First-principles data

Sr2ZrTiO6 (I4/m), +1.5% biaxial strain in the (110) plane
functional: GGA-PBEsol
cell length c: 8.206 Å
mass density: 5.227 g/cm^3
mean NN distance: 2.111 Å
min. O–1NN distance: 1.941 Å
longest O–X distance (X = first-shell neighbor): 2.105 Å
relative change in the (110) interplanar spacing: -0.846 %

AlAsS2Se2 (P-4), uniaxial strain ∥ [110]: +1%
functional: PBE+D3(BJ)
cell length c: 8.385 Å
mass density: 3.446 g/cm^3
mean NN distance: 2.288 Å
min. Al–1NN distance: 2.277 Å
longest Al–X distance (X = first-shell neighbor): 2.417 Å
average transverse strain: -0.440 %